Relaxed structures from a DFT study of interstitial Li at the C core of the basal 30° Shockley partial in SiC (P63mc)

They can include metastable forms and reference structures, such as a clean host or a free molecule. Learned potentials proposed many of the starting structures, and made any amorphous part.

The defect in the dipole's cell (C448LiSi448, charge -3), relaxed in r2SCAN:
897
Lattice="19.1785 -20.1684 -0.681 18.2296 20.1684 0.7312 0 0 12.3107" pbc="T T T"
Si 20.819 -2.201 0.13
C 15.433 -0.334 0.067
Si 11.807 0.247 0.097
C 17.264 -17.957 0.19
Si 20.831 -17.334 0.194
C 20.884 -15.441 0.25
C 20.899 -5.355 0.24
Si 19.106 -4.731 0.226
C 19.058 -2.836 0.154
C 24.432 -2.802 0.184
Si 15.498 -2.222 0.18
Si 26.208 -2.139 0.195
C 15.551 -15.435 0.287
Si 19.112 -14.813 0.261
C 19.142 -12.914 0.295
C 24.5 -12.926 0.317
Si 15.587 -12.292 0.327
Si 20.926 -12.293 0.295
C 15.594 -10.408 0.323
C 20.933 -10.399 0.303
Si 17.37 -9.775 0.302
Si 22.715 -9.766 0.324
C 17.365 -7.883 0.282
C 22.707 -7.863 0.317
Si 15.584 -7.264 0.296
Si 20.919 -7.247 0.283
C 15.569 -5.382 0.265
Si 13.786 -4.759 0.302
Si 24.474 -4.699 0.277
C 13.76 -2.874 0.254
C 13.807 -12.907 0.367
C 10.257 -10.396 0.426
C 26.288 -10.406 0.385
Si 12.037 -9.777 0.374
C 12.034 -7.9 0.353
Si 10.251 -7.287 0.41
Si 26.285 -7.215 0.391
C 10.248 -5.428 0.414
C 26.281 -5.302 0.357
Si 10.247 -2.293 0.45
Si 28.071 -9.773 0.451
C 28.066 -7.858 0.476
Si 8.481 -4.778 0.506
Si 29.894 -4.701 0.541
C 10.241 -0.499 0.484
C 31.671 -5.353 0.595
C 8.479 -2.913 0.567
C 29.937 -2.804 0.601
C 3.21 -2.846 0.663
Si 4.994 -2.216 0.65
Si 31.751 -2.192 0.688
C 5.053 -0.325 0.738
C 31.876 -0.3 0.835
Si 8.647 0.235 0.755
Si 3.316 0.313 0.768
Si 35.414 0.323 0.836
Si 30.141 0.345 0.909
C 3.417 2.204 0.873
Si 7.043 2.784 0.948
C 8.822 2.13 1.016
C 30.199 2.241 1.025
Si 33.736 2.845 0.961
C 7.083 4.689 1
Si 5.301 5.334 0.967
Si 7.112 7.853 1.043
Si 28.481 2.97 1.142
Si 10.696 5.285 1.123
Si 32.018 5.37 1.071
C 10.691 7.209 1.125
C 28.489 4.825 1.164
Si 26.71 5.418 1.242
C 26.708 7.294 1.233
Si 12.471 7.848 1.206
Si 28.489 7.902 1.174
C 12.464 9.752 1.215
Si 24.927 10.4 1.227
C 24.927 12.278 1.222
Si 12.471 12.92 1.247
C 24.998 2.25 1.316
Si 12.529 2.781 1.337
C 12.504 4.687 1.251
C 23.181 4.751 1.323
Si 16.076 5.346 1.326
Si 21.404 5.37 1.342
C 16.053 7.245 1.283
C 21.384 7.262 1.309
Si 17.827 7.874 1.304
Si 23.154 7.896 1.285
C 17.817 9.763 1.292
C 23.149 9.774 1.266
Si 14.247 10.387 1.261
Si 19.596 10.398 1.292
C 14.252 12.288 1.28
C 19.601 12.29 1.299
Si 17.826 12.914 1.307
Si 23.159 12.912 1.269
C 17.849 14.802 1.338
C 23.171 14.79 1.299
Si 16.078 15.437 1.337
Si 21.409 15.433 1.336
Si 25.075 0.351 1.436
C 14.36 2.188 1.412
C 19.711 2.214 1.427
Si 17.92 2.833 1.425
Si 23.224 2.863 1.372
C 17.867 4.725 1.357
C 16.125 17.331 1.398
Si 17.917 17.965 1.415
C 23.345 -0.299 1.526
Si 19.81 0.318 1.534
C 17.991 19.858 1.494
C 12.797 -0.365 1.644
C 18.067 -0.323 1.573
Si 14.506 0.287 1.579
C 19.924 -17.959 1.718
Si 18.162 -17.33 1.738
C 16.401 -2.849 1.725
C 21.733 -2.825 1.693
Si 18.152 -2.211 1.682
Si 23.502 -2.183 1.688
C 18.213 -15.439 1.794
Si 16.446 -14.809 1.826
Si 21.789 -14.817 1.799
C 21.818 -12.915 1.832
Si 18.253 -12.293 1.838
C 18.261 -10.403 1.84
Si 20.039 -9.771 1.839
C 14.704 -7.895 1.844
C 20.032 -7.874 1.823
Si 18.248 -7.255 1.814
C 18.229 -5.368 1.777
C 23.583 -5.337 1.818
Si 16.442 -4.74 1.787
Si 21.783 -4.72 1.773
C 27.205 -2.724 1.815
Si 12.851 -2.248 1.788
C 16.472 -12.915 1.859
Si 12.926 -12.279 1.916
Si 23.607 -12.299 1.854
C 12.929 -10.402 1.906
C 23.61 -10.398 1.87
Si 14.706 -9.779 1.867
Si 25.394 -9.765 1.914
C 25.388 -7.85 1.919
Si 12.924 -7.282 1.879
Si 23.598 -7.234 1.86
C 12.921 -5.416 1.859
Si 11.143 -4.806 1.934
Si 27.191 -4.657 1.902
C 11.14 -2.965 1.934
Si 9.364 -9.776 1.974
C 9.36 -7.905 1.958
Si 7.588 -7.275 2.022
Si 28.965 -7.227 2.032
C 7.591 -5.408 2.047
C 28.974 -5.321 2.049
Si 5.834 -4.748 2.107
Si 7.632 -2.237 2.132
Si 29.051 -2.16 2.142
Si 32.579 -4.724 2.158
C 5.85 -2.864 2.168
C 32.627 -2.828 2.225
Si 2.344 -2.207 2.215
C 7.669 -0.355 2.248
Si 34.427 -2.2 2.264
C 2.41 -0.314 2.292
Si 0.661 0.32 2.313
Si 5.959 0.291 2.296
Si 27.635 0.549 2.346
C 34.513 -0.308 2.363
Si 32.758 0.331 2.4
Si 4.335 2.822 2.433
C 29.271 -0.295 2.454
C 6.1 2.184 2.452
C 32.841 2.218 2.495
C 4.387 4.718 2.49
Si 9.786 2.709 2.618
Si 31.092 2.86 2.566
C 9.794 4.644 2.63
C 31.124 4.748 2.616
Si 8.003 5.299 2.562
C 8.008 7.219 2.588
C 27.618 2.367 2.706
Si 29.371 5.415 2.696
C 29.377 7.292 2.705
Si 9.793 7.841 2.654
C 9.787 9.752 2.679
Si 11.568 10.388 2.745
Si 25.852 2.916 2.826
C 25.826 4.789 2.799
Si 13.391 5.322 2.798
Si 24.054 5.395 2.846
C 13.376 7.229 2.76
C 18.721 7.253 2.85
C 24.042 7.279 2.822
Si 15.152 7.862 2.81
Si 20.493 7.883 2.846
Si 25.818 7.902 2.778
C 15.143 9.757 2.806
C 20.485 9.768 2.829
C 25.814 9.773 2.759
Si 16.924 10.392 2.828
Si 22.262 10.403 2.809
C 11.568 12.298 2.771
C 16.93 12.289 2.841
C 22.266 12.289 2.811
Si 15.151 12.913 2.829
Si 20.495 12.916 2.838
C 11.631 2.15 2.866
C 22.359 2.228 2.93
Si 15.237 2.816 2.945
C 15.193 4.712 2.866
C 20.528 4.734 2.893
Si 18.745 5.358 2.889
C 15.175 14.805 2.861
C 20.513 14.799 2.869
Si 18.747 15.436 2.887
C 18.787 17.328 2.944
C 26.054 -0.249 2.991
Si 22.448 0.334 3.045
C 17.045 2.205 2.974
Si 20.578 2.846 2.951
C 15.421 -0.334 3.138
C 20.706 -0.313 3.091
Si 11.806 0.244 3.112
Si 17.155 0.308 3.094
C 19.056 -2.837 3.235
Si 20.817 -2.201 3.211
C 17.264 -17.957 3.267
Si 20.829 -17.334 3.272
C 20.884 -15.441 3.328
Si 19.112 -14.812 3.339
C 15.569 -5.381 3.342
C 20.899 -5.356 3.319
Si 19.106 -4.731 3.305
C 13.757 -2.874 3.325
C 24.449 -2.789 3.261
Si 15.495 -2.222 3.254
Si 26.236 -2.119 3.28
C 15.551 -15.435 3.364
C 13.808 -12.906 3.446
C 19.141 -12.914 3.373
C 24.501 -12.927 3.395
Si 15.587 -12.292 3.406
Si 20.926 -12.293 3.373
C 15.594 -10.408 3.402
C 20.933 -10.399 3.381
Si 17.37 -9.775 3.38
Si 22.714 -9.767 3.402
C 12.034 -7.901 3.43
C 17.365 -7.883 3.36
C 22.707 -7.864 3.395
Si 15.584 -7.264 3.373
Si 20.919 -7.247 3.361
C 26.283 -5.302 3.433
Si 13.785 -4.759 3.376
Si 24.48 -4.692 3.354
C 10.22 -0.51 3.367
C 10.256 -10.395 3.505
C 26.288 -10.406 3.463
Si 12.037 -9.778 3.452
Si 28.071 -9.773 3.528
Si 10.25 -7.291 3.485
Si 26.285 -7.215 3.468
C 10.246 -5.434 3.484
Si 10.243 -2.303 3.46
C 28.066 -7.858 3.553
Si 8.478 -4.782 3.578
Si 29.892 -4.702 3.624
C 8.476 -2.918 3.635
C 31.67 -5.354 3.673
C 3.206 -2.847 3.74
C 29.933 -2.806 3.691
Si 4.988 -2.217 3.724
Si 31.746 -2.188 3.773
C 5.041 -0.326 3.813
Si 8.649 0.227 3.811
Si 3.308 0.313 3.845
C 31.856 -0.296 3.932
Si 35.417 0.323 3.913
Si 30.101 0.353 4.004
C 3.415 2.204 3.95
Si 7.044 2.781 4.025
Si 33.737 2.845 4.037
Si 5.302 5.333 4.044
C 8.826 2.122 4.091
C 30.202 2.239 4.109
C 7.084 4.687 4.078
Si 32.019 5.371 4.149
Si 7.112 7.853 4.121
Si 28.475 2.926 4.23
C 28.484 4.801 4.246
Si 10.695 5.285 4.199
C 10.691 7.209 4.202
C 12.502 4.686 4.327
Si 26.713 5.412 4.32
C 26.709 7.291 4.311
Si 12.471 7.846 4.283
Si 28.488 7.904 4.252
C 12.464 9.751 4.293
C 23.148 9.773 4.343
Si 14.247 10.386 4.338
Si 24.926 10.399 4.305
C 24.926 12.276 4.299
Si 12.471 12.92 4.324
Si 23.158 12.911 4.346
C 24.998 2.259 4.39
Si 12.527 2.781 4.409
Si 23.225 2.864 4.447
C 17.866 4.724 4.435
C 23.181 4.752 4.4
Si 16.074 5.343 4.403
Si 21.404 5.371 4.42
C 16.052 7.243 4.36
C 21.383 7.263 4.387
Si 17.826 7.873 4.381
Si 23.154 7.895 4.362
C 17.817 9.763 4.369
Si 19.596 10.398 4.37
C 14.251 12.288 4.358
C 19.601 12.29 4.377
Si 17.826 12.914 4.385
C 17.849 14.802 4.416
C 23.169 14.788 4.375
Si 16.079 15.437 4.415
Si 21.408 15.433 4.413
Si 25.113 0.368 4.498
C 14.355 2.188 4.488
C 19.708 2.214 4.505
Si 17.916 2.832 4.503
C 16.126 17.331 4.475
Si 17.917 17.965 4.493
C 23.364 -0.291 4.587
Si 14.491 0.288 4.648
Si 19.802 0.318 4.613
C 17.993 19.858 4.572
C 12.776 -0.361 4.698
C 18.056 -0.323 4.653
C 19.924 -17.96 4.797
Si 18.162 -17.33 4.816
C 16.395 -2.847 4.803
C 21.737 -2.822 4.768
Si 18.147 -2.211 4.76
Si 23.506 -2.176 4.761
C 18.213 -15.44 4.872
Si 16.445 -14.809 4.904
Si 21.79 -14.817 4.877
C 16.472 -12.914 4.938
C 21.818 -12.915 4.91
Si 18.253 -12.293 4.916
Si 23.607 -12.3 4.932
C 18.26 -10.403 4.919
C 23.61 -10.398 4.948
Si 14.706 -9.777 4.944
Si 20.039 -9.771 4.917
C 14.703 -7.894 4.921
C 20.031 -7.874 4.902
Si 18.247 -7.254 4.893
Si 23.598 -7.233 4.936
C 12.919 -5.414 4.934
C 18.227 -5.367 4.855
C 23.584 -5.337 4.893
Si 16.438 -4.739 4.865
Si 21.785 -4.719 4.85
C 27.197 -2.734 4.896
Si 12.845 -2.243 4.851
Si 12.926 -12.277 4.994
C 12.929 -10.401 4.985
Si 25.394 -9.765 4.992
C 9.362 -7.9 5.039
C 25.389 -7.85 4.997
Si 12.924 -7.28 4.955
Si 11.141 -4.81 4.997
Si 27.188 -4.66 4.981
C 11.136 -2.967 4.965
Si 9.365 -9.773 5.053
Si 7.587 -7.276 5.099
Si 28.964 -7.229 5.11
C 7.588 -5.411 5.122
C 28.972 -5.325 5.128
Si 5.831 -4.75 5.182
Si 32.581 -4.725 5.235
C 5.843 -2.867 5.24
Si 7.618 -2.24 5.196
Si 29.021 -2.148 5.221
C 32.633 -2.831 5.301
Si 2.346 -2.207 5.295
Si 34.43 -2.2 5.341
C 7.654 -0.359 5.305
C 2.411 -0.314 5.373
C 34.521 -0.308 5.438
Si 0.661 0.32 5.394
Si 5.951 0.292 5.365
C 29.158 -0.265 5.515
Si 32.771 0.332 5.469
C 6.101 2.183 5.528
Si 4.335 2.823 5.51
C 32.845 2.219 5.572
Si 31.095 2.863 5.641
C 4.387 4.718 5.567
Si 8.002 5.299 5.639
Si 9.783 2.713 5.693
C 9.793 4.645 5.706
C 31.125 4.75 5.693
C 8.008 7.219 5.665
Si 9.793 7.841 5.732
C 27.589 2.37 5.779
Si 29.373 5.417 5.765
C 13.375 7.228 5.837
C 29.378 7.293 5.78
C 9.787 9.752 5.757
C 25.815 9.775 5.837
Si 11.568 10.388 5.822
C 11.568 12.297 5.848
C 11.627 2.158 5.944
Si 25.838 2.927 5.9
C 15.191 4.71 5.944
C 25.82 4.796 5.879
Si 13.389 5.32 5.875
Si 24.051 5.398 5.923
C 18.721 7.253 5.927
C 24.041 7.282 5.899
Si 15.152 7.861 5.887
Si 20.493 7.883 5.924
Si 25.818 7.902 5.855
C 15.143 9.756 5.883
C 20.485 9.768 5.907
Si 16.924 10.392 5.906
Si 22.262 10.403 5.887
C 16.93 12.288 5.919
C 22.266 12.289 5.889
Si 15.151 12.913 5.907
Si 20.495 12.916 5.917
C 15.176 14.804 5.938
C 20.513 14.8 5.948
C 25.948 -0.288 6.045
C 22.361 2.228 6.007
Si 15.233 2.814 6.022
Si 20.579 2.845 6.029
C 20.529 4.734 5.97
Si 18.745 5.357 5.966
Si 18.748 15.436 5.965
C 18.788 17.328 6.023
Si 22.459 0.334 6.114
Si 27.589 0.553 6.143
C 17.039 2.204 6.052
C 15.396 -0.333 6.219
C 20.712 -0.313 6.165
Si 11.781 0.263 6.152
Si 17.14 0.307 6.173
C 17.264 -17.958 6.346
Si 20.832 -17.335 6.349
C 19.056 -2.836 6.311
C 24.433 -2.803 6.339
Si 15.487 -2.22 6.33
Si 20.818 -2.201 6.287
C 10.189 -0.52 6.335
C 15.551 -15.435 6.443
C 20.885 -15.442 6.405
Si 19.113 -14.813 6.417
C 17.363 -7.881 6.438
Si 20.919 -7.246 6.438
C 15.563 -5.378 6.42
C 20.899 -5.355 6.396
Si 19.105 -4.73 6.382
Si 24.474 -4.699 6.432
C 13.744 -2.866 6.4
Si 10.202 -2.33 6.441
Si 26.208 -2.139 6.351
C 13.807 -12.906 6.524
C 19.142 -12.914 6.451
C 24.501 -12.928 6.473
Si 15.586 -12.291 6.484
Si 20.927 -12.293 6.45
C 15.593 -10.406 6.48
C 20.933 -10.399 6.459
C 26.288 -10.406 6.54
Si 12.037 -9.774 6.53
Si 17.369 -9.774 6.458
Si 22.715 -9.766 6.48
C 12.033 -7.895 6.508
C 22.707 -7.863 6.472
Si 15.581 -7.261 6.451
Si 26.285 -7.215 6.547
C 26.281 -5.302 6.513
Si 13.778 -4.754 6.453
C 10.257 -10.394 6.583
Si 28.071 -9.773 6.606
C 28.066 -7.858 6.631
Si 10.252 -7.278 6.565
C 10.248 -5.413 6.564
Si 8.471 -4.785 6.653
Si 29.894 -4.701 6.697
C 8.457 -2.925 6.698
C 31.671 -5.354 6.75
C 3.213 -2.846 6.819
C 29.937 -2.804 6.757
Si 4.998 -2.217 6.805
Si 31.751 -2.192 6.843
Si 8.644 0.226 6.849
C 5.056 -0.327 6.896
Si 3.317 0.312 6.926
C 31.876 -0.3 6.99
Si 35.415 0.323 6.992
C 3.418 2.203 7.028
Si 30.141 0.345 7.065
Si 7.047 2.779 7.102
Si 33.736 2.844 7.116
Si 5.303 5.332 7.122
C 8.831 2.119 7.165
C 30.199 2.241 7.181
C 7.085 4.685 7.155
Si 32.018 5.371 7.227
Si 7.112 7.853 7.198
Si 28.481 2.97 7.298
C 28.489 4.825 7.32
Si 10.695 5.285 7.278
C 10.69 7.209 7.28
Si 28.489 7.903 7.33
C 12.501 4.684 7.407
Si 26.711 5.418 7.398
C 16.052 7.243 7.437
C 26.708 7.295 7.389
Si 12.471 7.846 7.36
Si 23.154 7.896 7.44
C 12.464 9.751 7.37
C 17.817 9.763 7.447
C 23.149 9.774 7.422
Si 14.247 10.386 7.416
Si 19.596 10.398 7.447
Si 24.927 10.401 7.384
C 14.251 12.288 7.436
C 24.927 12.279 7.379
Si 12.471 12.92 7.402
Si 23.159 12.912 7.425
C 24.998 2.25 7.471
Si 12.527 2.779 7.497
Si 23.224 2.863 7.527
C 17.866 4.723 7.512
C 23.182 4.751 7.478
Si 16.073 5.343 7.48
Si 21.404 5.371 7.498
C 21.384 7.263 7.465
Si 17.826 7.873 7.459
C 19.601 12.29 7.455
Si 17.826 12.914 7.463
C 17.849 14.802 7.494
C 23.171 14.79 7.455
Si 16.079 15.437 7.493
Si 21.41 15.433 7.492
Si 25.076 0.351 7.592
C 14.352 2.187 7.569
C 19.708 2.214 7.581
Si 17.916 2.832 7.579
C 16.126 17.331 7.554
Si 17.918 17.965 7.572
C 18.055 -0.323 7.725
C 23.346 -0.299 7.681
Si 14.463 0.289 7.737
Si 19.803 0.318 7.687
C 17.992 19.858 7.652
C 21.733 -2.825 7.848
Si 18.145 -2.211 7.836
Si 23.502 -2.183 7.843
C 12.732 -0.345 7.828
C 19.926 -17.96 7.874
Si 18.163 -17.33 7.893
C 18.214 -15.44 7.95
C 18.225 -5.366 7.932
Si 16.436 -4.738 7.943
Si 21.783 -4.72 7.929
C 16.39 -2.846 7.879
Si 12.858 -2.253 7.944
Si 16.446 -14.809 7.981
Si 21.791 -14.818 7.954
C 16.472 -12.914 8.015
C 21.819 -12.916 7.988
Si 18.253 -12.293 7.994
Si 23.607 -12.3 8.009
C 18.26 -10.403 7.996
C 23.61 -10.398 8.025
Si 14.703 -9.773 8.022
Si 20.039 -9.77 7.994
C 14.697 -7.886 7.999
C 20.031 -7.873 7.979
Si 12.916 -7.267 8.034
Si 18.246 -7.254 7.97
Si 23.598 -7.234 8.016
C 12.904 -5.391 8.014
C 23.583 -5.337 7.973
C 27.206 -2.724 7.97
Li 10.828 -0.907 7.996
Si 12.926 -12.277 8.072
C 12.928 -10.399 8.062
Si 9.366 -9.77 8.13
Si 25.394 -9.765 8.07
C 9.363 -7.895 8.115
C 25.388 -7.85 8.075
Si 11.123 -4.761 8.086
Si 27.191 -4.657 8.058
C 11.095 -2.894 8.07
Si 7.589 -7.271 8.179
Si 28.965 -7.228 8.188
C 7.594 -5.403 8.205
C 28.974 -5.321 8.204
Si 5.836 -4.746 8.262
Si 32.579 -4.724 8.313
C 5.86 -2.862 8.323
Si 7.645 -2.236 8.285
Si 29.051 -2.16 8.297
C 32.627 -2.828 8.381
Si 2.348 -2.207 8.372
Si 34.427 -2.2 8.42
C 7.702 -0.355 8.393
Si 5.98 0.288 8.448
C 2.415 -0.314 8.451
C 34.513 -0.308 8.519
Si 0.664 0.319 8.471
Si 27.635 0.549 8.502
C 29.271 -0.295 8.609
Si 32.758 0.331 8.556
C 6.107 2.181 8.606
Si 4.339 2.82 8.588
C 4.389 4.716 8.645
C 32.841 2.218 8.65
Si 31.091 2.86 8.721
Si 8.003 5.298 8.717
C 8.008 7.219 8.743
Si 9.786 2.71 8.779
C 9.794 4.644 8.785
C 31.124 4.749 8.772
Si 9.793 7.841 8.81
C 9.787 9.752 8.835
C 27.618 2.367 8.861
Si 29.371 5.415 8.851
C 13.375 7.23 8.915
C 29.378 7.293 8.861
Si 25.819 7.904 8.934
C 25.816 9.776 8.915
Si 11.568 10.388 8.9
C 11.568 12.298 8.926
Si 25.852 2.917 8.981
C 15.192 4.712 9.021
C 20.528 4.734 9.048
C 25.826 4.789 8.955
Si 13.391 5.323 8.953
Si 18.744 5.358 9.043
Si 24.054 5.395 9.001
C 18.721 7.253 9.004
C 24.043 7.28 8.977
Si 15.152 7.862 8.964
Si 20.493 7.883 9.001
C 15.143 9.757 8.961
C 20.485 9.768 8.985
Si 16.924 10.392 8.983
Si 22.262 10.403 8.965
C 16.93 12.289 8.997
C 22.266 12.29 8.967
Si 15.151 12.913 8.984
Si 20.495 12.916 8.994
C 15.175 14.805 9.016
C 20.514 14.8 9.026
Si 18.748 15.436 9.042
C 26.054 -0.249 9.146
C 11.641 2.177 9.05
C 17.042 2.204 9.129
C 22.358 2.228 9.084
Si 15.236 2.817 9.101
Si 20.578 2.845 9.105
C 18.79 17.328 9.1
C 20.704 -0.314 9.243
Si 17.146 0.307 9.245
Si 22.447 0.334 9.199
C 15.404 -0.333 9.292
C 17.265 -17.957 9.422
Si 20.832 -17.335 9.427
C 19.054 -2.836 9.388
C 24.449 -2.789 9.416
Si 15.488 -2.22 9.412
Si 20.815 -2.201 9.364
Si 26.236 -2.119 9.435
Si 11.847 0.316 9.447
C 15.551 -15.435 9.519
C 20.885 -15.442 9.483
Si 19.113 -14.813 9.494
C 19.142 -12.915 9.528
Si 20.926 -12.294 9.528
C 20.933 -10.399 9.536
Si 17.369 -9.774 9.535
C 17.363 -7.881 9.515
C 22.706 -7.864 9.55
Si 15.581 -7.261 9.529
Si 20.918 -7.247 9.516
C 15.564 -5.378 9.498
C 20.898 -5.356 9.474
Si 13.778 -4.756 9.536
Si 19.104 -4.731 9.459
Si 24.48 -4.692 9.509
C 13.744 -2.869 9.489
C 13.808 -12.906 9.6
C 24.5 -12.926 9.55
Si 15.587 -12.291 9.56
C 15.593 -10.405 9.556
C 26.288 -10.406 9.618
Si 12.036 -9.773 9.607
Si 22.714 -9.767 9.557
C 12.033 -7.893 9.585
Si 10.253 -7.274 9.641
Si 26.285 -7.215 9.623
C 10.251 -5.407 9.645
C 26.283 -5.302 9.589
C 10.257 -10.392 9.66
Si 28.071 -9.773 9.683
C 28.067 -7.858 9.708
Si 8.48 -4.773 9.74
Si 10.229 -2.284 9.736
C 10.265 -0.476 9.719
C 31.67 -5.354 9.829
Si 29.892 -4.702 9.779
C 8.474 -2.906 9.806
C 29.933 -2.806 9.847
C 3.215 -2.845 9.896
Si 5.001 -2.216 9.883
Si 31.746 -2.188 9.928
C 5.064 -0.326 9.972
Si 8.662 0.236 9.974
Si 3.322 0.312 10.002
C 31.855 -0.296 10.087
Si 35.417 0.323 10.068
C 3.419 2.202 10.106
Si 30.101 0.353 10.16
C 8.824 2.131 10.249
Si 7.045 2.784 10.181
Si 33.737 2.845 10.193
C 7.083 4.689 10.233
Si 5.302 5.333 10.2
C 30.202 2.239 10.264
Si 32.019 5.371 10.304
Si 7.112 7.853 10.276
Si 28.475 2.926 10.385
C 28.484 4.801 10.401
Si 10.695 5.287 10.357
C 10.69 7.21 10.358
Si 12.471 7.847 10.438
Si 28.489 7.905 10.407
C 12.464 9.752 10.448
C 24.997 2.259 10.545
C 12.507 4.7 10.491
Si 26.713 5.413 10.475
C 16.053 7.244 10.515
C 21.384 7.263 10.542
C 26.71 7.292 10.466
Si 17.826 7.873 10.536
Si 23.154 7.896 10.517
C 17.817 9.763 10.525
C 23.149 9.774 10.499
Si 14.247 10.387 10.493
Si 19.596 10.398 10.525
Si 24.927 10.401 10.461
C 14.251 12.288 10.513
C 19.601 12.29 10.532
C 24.927 12.28 10.456
Si 12.471 12.92 10.48
Si 17.826 12.914 10.54
Si 23.159 12.913 10.502
C 23.172 14.792 10.533
Si 12.537 2.806 10.587
Si 23.225 2.864 10.601
C 17.866 4.724 10.59
C 23.181 4.752 10.555
Si 16.075 5.345 10.558
Si 21.404 5.371 10.575
C 17.849 14.802 10.571
Si 16.079 15.437 10.57
Si 21.411 15.434 10.569
C 16.127 17.331 10.63
Si 17.918 17.965 10.648
C 23.364 -0.291 10.741
Si 25.113 0.368 10.652
C 14.362 2.193 10.65
C 19.71 2.214 10.659
Si 17.918 2.833 10.657
C 17.993 19.858 10.727
C 18.059 -0.322 10.802
Si 14.517 0.293 10.83
Si 19.804 0.318 10.764
C 21.736 -2.822 10.922
Si 18.148 -2.211 10.913
Si 23.506 -2.176 10.915
C 12.813 -0.356 10.929
C 19.925 -17.96 10.952
Si 18.163 -17.331 10.97
C 18.213 -15.44 11.027
Si 21.79 -14.817 11.032
Si 18.247 -7.254 11.047
C 18.227 -5.367 11.01
C 23.584 -5.337 11.048
Si 16.438 -4.739 11.02
Si 21.785 -4.719 11.005
C 16.395 -2.848 10.956
Si 12.851 -2.243 11.037
Si 16.446 -14.809 11.059
C 16.472 -12.914 11.092
C 21.818 -12.915 11.065
Si 12.926 -12.277 11.148
Si 18.253 -12.293 11.071
Si 23.607 -12.299 11.087
C 12.929 -10.4 11.138
C 18.26 -10.403 11.073
C 23.61 -10.398 11.103
Si 14.706 -9.777 11.1
Si 20.039 -9.771 11.072
Si 25.394 -9.765 11.147
C 14.702 -7.892 11.077
C 20.031 -7.874 11.056
Si 12.922 -7.277 11.113
Si 23.598 -7.233 11.091
C 12.917 -5.41 11.095
Si 27.188 -4.66 11.136
C 27.197 -2.734 11.051
Si 9.366 -9.771 11.207
C 9.363 -7.897 11.19
C 25.389 -7.849 11.152
Si 11.14 -4.795 11.178
C 11.135 -2.947 11.201
Si 7.589 -7.271 11.256
Si 28.964 -7.229 11.266
C 7.593 -5.404 11.282
C 28.972 -5.325 11.283
Si 5.836 -4.746 11.341
Si 32.581 -4.726 11.39
C 5.854 -2.862 11.404
Si 2.348 -2.206 11.449
Si 7.634 -2.232 11.376
Si 29.021 -2.148 11.376
C 32.632 -2.831 11.456
Si 34.43 -2.2 11.496
C 7.691 -0.351 11.485
C 2.414 -0.314 11.526
Si 0.663 0.319 11.547
Si 5.975 0.292 11.53
C 34.521 -0.308 11.593
Si 32.77 0.332 11.624
C 29.158 -0.265 11.67
C 6.104 2.184 11.685
C 32.844 2.219 11.727
Si 4.337 2.822 11.666
C 4.388 4.717 11.722
Si 31.095 2.863 11.796
C 31.125 4.75 11.848
Si 8.002 5.299 11.796
C 8.008 7.219 11.821
C 27.589 2.37 11.934
Si 9.784 2.71 11.855
C 9.794 4.645 11.863
Si 29.373 5.417 11.92
C 29.378 7.293 11.935
Si 9.793 7.841 11.888
C 9.787 9.753 11.913
C 25.82 4.796 12.034
Si 13.394 5.329 12.035
C 13.377 7.234 11.995
Si 15.153 7.863 12.043
Si 25.818 7.903 12.01
C 15.144 9.758 12.039
C 25.815 9.775 11.991
Si 11.568 10.388 11.978
Si 22.262 10.403 12.043
C 11.568 12.297 12.004
C 22.266 12.289 12.044
C 11.631 2.152 12.106
Si 25.837 2.927 12.055
C 15.194 4.715 12.101
C 20.529 4.734 12.125
Si 18.745 5.358 12.121
Si 24.051 5.398 12.078
C 18.722 7.253 12.082
C 24.041 7.282 12.055
Si 20.493 7.883 12.079
C 20.485 9.768 12.062
Si 16.925 10.393 12.061
C 16.93 12.289 12.074
Si 15.151 12.913 12.062
Si 20.495 12.916 12.072
C 15.176 14.804 12.093
C 20.514 14.8 12.103
Si 18.748 15.437 12.12
C 25.947 -0.288 12.2
C 17.047 2.206 12.208
C 22.362 2.228 12.162
Si 15.242 2.82 12.182
Si 20.58 2.845 12.184
C 18.789 17.329 12.177
C 20.713 -0.313 12.319
Si 17.162 0.309 12.329
Si 22.459 0.334 12.268
Si 27.589 0.553 12.298
